Hf2ZrSnS8 (space group C2/m), sheet, 1 layer; LDA; ionization energy 6.6 eV